Formula, Symmetry, Case, Method, Remark, Result
sinoite (Si2N2O), -, "aluminum replacing silicon neighboring aluminum replacing silicon (AlSi–AlSi), lowest formation energy configuration for each q", HSEsol, the supercell may bias an open shell's anisotropy; not checked against measurements, "rate of change of formation energy with (001) in-plane biaxial tensile strain at charge 0 -170 meV/%; strain derivative of the defect formation energy under uniaxial tension along [100], charge state 0 -99 meV/%"
monoclinic HfO2, P21/c, "Si on Hf's site next to Si on Hf's site, in its lowest form at each charge", HSE, the supercell may bias an open shell's anisotropy; not checked against measurements, "rate of change of the formation energy with equibiaxial tensile strain in (001), charge +1, Fermi level at the top of the valence band 129 meV/%; dE^f/dε under [100] uniaxial tension, charge state +1, EF = EV -3 meV/%"